Compound, Symmetry, Functional, Result
orthorhombic CaTiO₃ (100)/orthorhombic Si₂N₂O (110) heterointerface, -, r2SCAN+rVV10 with HSE06 band edges, valence offset (film less substrate) -0.862 eV; conduction offset (film less substrate) -3.59 eV
orthorhombic Ag₃PS₄ (010) with a cubic BaF₂ (111) overlayer, -, r2SCAN+rVV10, work of separation 0.293 J/m²; shortest distance across 2.43 Å; interface dipole -0.457 eV
cubic K₃W₄O₁₂, Im3̄m, r²SCAN, volume 12.4 Å³ per atom
Fm-3m NaCl(100) on F-43m ZnS(110), -, r2SCAN+rVV10 with HSE06 band edges, valence offset (film less substrate) -1.67 eV; conduction offset (film less substrate) 1.62 eV